Simulation summary

formula; space group; system; functional; result
orthorhombic BSi₂N; Pmm2; -; LDA; "density of states N(E) averaged over approximately E_F ± 0.2 eV 0.180 states/eV per atom; average v_F 8.109 10⁵ m/s"
orthorhombic ordered PdGe₀.₅Si₀.₅; Pmn2₁; ε_biax = +2% in the (100) plane; GGA-PBEsol; "density of states N(E) averaged over approximately E_F ± 0.2 eV 0.264 states/eV per atom; strain energy per atom 2.466 meV/atom; average in-plane stress (tensile positive) 1.768 GPa"